DFT results

Within DFT-PBEsol, a (1 0 0) slab of beta-tin-type indium antimonide in I-4m2 (film thickness 17.4 Å) is found to have a mean distance to the nearest neighbour of 2.969 Å, a distance between the film's outermost nuclei of 14.81 Å and a shortest distance between two atoms of 2.959 Å. A (0 0 1) slab of Pd2Ni3 in Immm (film thickness 13.5 Å) was studied in DFT-PBE, where its mean distance to the nearest neighbour equals 2.498 Å, its distance between the film's outermost nuclei equals 11.89 Å and its shortest distance between two atoms equals 2.418 Å. Within DFT-PBE, a (1 0 0) slab of InGaSeTe in C2 (film thickness 8.4 Å) is found to have a mean distance to the nearest neighbour of 2.643 Å, a distance between the film's outermost nuclei of 7.593 Å and a shortest distance between two atoms of 2.486 Å. A (1 1 0) slab of rock-salt potassium chloride in Fm-3m (film thickness 8.8 Å) was studied in DFT-r2SCAN, where its mean distance to the nearest neighbour equals 3.062 Å, its distance between the film's outermost nuclei equals 6.590 Å and its shortest distance between two atoms equals 3.054 Å. Within rVV10, an atomically thin sheet of WMoSTe3 in C2/m (1L nanosheet) is found to have a mean distance to the nearest neighbour of 2.602 Å, a height between the outermost atoms of 3.817 Å, a lattice constant a of 3.504 Å and a lattice constant b of 6.042 Å. Within DFT-PBE, a (1 0 0) slab of PdNiGeSi in Pmn21 (film thickness 7.0 Å) is found to have a mean distance to the nearest neighbour of 2.342 Å, a distance between the film's outermost nuclei of 5.232 Å and a shortest distance between two atoms of 2.276 Å. Within DFT-PBE, a (1 0 0) slab of CSi3 in Fmm2 (film thickness 6.8 Å) is found to have a mean distance to the nearest neighbour of 1.879 Å, a distance between the film's outermost nuclei of 5.618 Å and a shortest distance between two atoms of 1.808 Å. A (11-20) slab of CuPt-type Ga2AsSb (film thickness 8.5 Å) was studied in DFT-PBE, where its mean distance to the nearest neighbour equals 2.527 Å, its distance between the film's outermost nuclei equals 7.262 Å and its shortest distance between two atoms equals 2.466 Å. A (11-20) slab of MgZnO2 in R-3m (film thickness 6.1 Å) was studied in DFT-PBE, where its mean distance to the nearest neighbour equals 2.011 Å, its distance between the film's outermost nuclei equals 4.547 Å and its shortest distance between two atoms equals 1.986 Å. A (0 1 0) slab of PtNiGeSi in Pmc21 (film thickness 5.9 Å) was studied in DFT-PBEsol, where its mean distance to the nearest neighbour equals 2.324 Å, its distance between the film's outermost nuclei equals 4.364 Å and its shortest distance between two atoms equals 2.286 Å. Within r2SCAN+D3(BJ), an atomically thin sheet of ZrTiP2Cl2 in Pm (2 layers thick) is found to have a mean distance to the nearest neighbour of 2.482 Å, a height between the outermost atoms of 9.034 Å and a mean spacing of the layers of 6.009 Å. A (1 1 0) slab of bcc niobium (film thickness 18.7 Å) was studied in DFT-PBE, where its mean distance to the nearest neighbour equals 2.824 Å, its distance between the film's outermost nuclei equals 16.18 Å and its shortest distance between two atoms equals 2.788 Å. An atomically thin sheet of antimony trisulfide in Pnma (2 layers thick) was studied in PBE+D3(BJ), where its mean distance to the nearest neighbour equals 2.529 Å, its height between the outermost atoms equals 10.46 Å and its mean spacing of the layers equals 5.634 Å. A (11-20) slab of Zn2SSe in R3m (film thickness 7.8 Å) was studied in DFT-PBEsol, where its mean distance to the nearest neighbour equals 2.305 Å, its distance between the film's outermost nuclei equals 6.430 Å and its shortest distance between two atoms equals 2.254 Å. Within DFT-PBEsol, a (11-20) slab of Cs2TiCl3Br3 in R3m (film thickness 14.8 Å) is found to have a mean distance to the nearest neighbour of 2.662 Å, a distance between the film's outermost nuclei of 14.57 Å and a shortest distance between two atoms of 2.285 Å. A (1 0 0) slab of In3P2As in I-4m2 (film thickness 4.2 Å) was studied in DFT-PBEsol, where its mean distance to the nearest neighbour equals 2.502 Å, its distance between the film's outermost nuclei equals 4.083 Å and its shortest distance between two atoms equals 2.476 Å. The (111) surface of LuGa3 in Pm-3m (9.6 Å film) was studied in DFT-r2SCAN, where its mean distance to the nearest neighbour equals 2.869 Å and its distance between the film's outermost nuclei equals 7.480 Å. Within DFT-PBE, a (11-20) slab of InBP2 in R3m (film thickness 3.7 Å) is found to have a mean distance to the nearest neighbour of 2.050 Å, a distance between the film's outermost nuclei of 2.700 Å and a shortest distance between two atoms of 1.875 Å. Within DFT-PBEsol, a (110) film of Fe (about 14 Å thick, with Ru for the outermost Fe) is found to have a mean distance to the nearest neighbour of 2.425 Å, a height between the outermost atoms of 12.19 Å and a distance from a replaced site to the nearest atom of the rest of the film of 2.529 Å. A (1 1 0) slab of BeZnO2 in I-42d (film thickness 4.5 Å) was studied in DFT-PBEsol, where its mean distance to the nearest neighbour equals 1.641 Å, its distance between the film's outermost nuclei equals 3.330 Å and its shortest distance between two atoms equals 1.532 Å. A (1 0 0) slab of Y2AlSi2 in Immm (film thickness 8.1 Å) was studied in DFT-PBEsol, where its mean distance to the nearest neighbour equals 2.653 Å, its distance between the film's outermost nuclei equals 6.241 Å and its shortest distance between two atoms equals 2.404 Å. A (1 0 0) slab of CrB-type yttrium monosilicide (film thickness 4.3 Å) was studied in DFT-PBE, where its mean distance to the nearest neighbour equals 2.658 Å, its distance between the film's outermost nuclei equals 2.259 Å and its shortest distance between two atoms equals 2.434 Å. Within DFT-PBEsol, a (0 0 1) slab of C54-titanium disilicide (film thickness 4.2 Å) is found to have a mean distance to the nearest neighbour of 2.466 Å, a distance between the film's outermost nuclei of 2.200 Å and a shortest distance between two atoms of 2.438 Å. Within DFT-PBE, a (0 1 0) slab of silica in Cc (film thickness 13.2 Å) is found to have a mean distance to the nearest neighbour of 1.593 Å, a distance between the film's outermost nuclei of 12.10 Å and a shortest distance between two atoms of 1.535 Å.